DFT results

We ran BLYP on ZrTiIr4 in F-43m (at 5 GPa) and found that its electronic density of states near the Fermi level (within about 0.2 eV) is 1.085 states/eV per atom.
When Ru3Ni in Pmmm (ε_biax = +2% in the (001) plane, all other strains zero) is calculated with DFT (LDA), the electronic density of states near the Fermi level (within about 0.2 eV) is 1.252 states/eV per atom and the Fermi-surface average of vF is 3.681 10⁵ m/s.
We ran DFT (LDA) on Cu3Ni in I4/mmm and found that its electronic density of states near the Fermi level (within about 0.2 eV) is 0.458 states/eV per atom and its Fermi-surface average of vF is 5.580 10⁵ m/s.
We ran DFT (LDA) on Ag3Sb in Pmm2 and found that its electronic density of states near the Fermi level (within about 0.2 eV) is 0.274 states/eV per atom and its Fermi-surface average of vF is 9.042 10⁵ m/s.
When SnSb2Se2Te2 in R-3m is calculated with DFT-r2SCAN, the electronic density of states near the Fermi level (within about 0.2 eV) is 0.296 states/eV per atom.
When CrMn5GaGe in Amm2 (+5.4% shear strain between [001] and [010]) is calculated with SCAN (remark: doubtful), the electronic density of states near the Fermi level (within about 0.2 eV) is 0.645 states/eV per atom, the near-EF spin polarization is -16.89 % and the highest spin moment of any atom is 2.738 μ_B.
We ran DFT-r2SCAN on V3Sb2 in R-3m (+2% biaxial strain parallel to (0001)) and found that its electronic density of states near the Fermi level (within about 0.2 eV) is 0.848 states/eV per atom, its energy relative to the unstrained structure is 11.81 meV atom⁻¹ and its mean biaxial stress (tension positive) is 5.032 GPa.
When Cd2AsF in R3m (at 2 GPa) is calculated with AM05 (remark: doubtful), the electronic density of states near the Fermi level (within about 0.2 eV) is 0.032 states/eV per atom.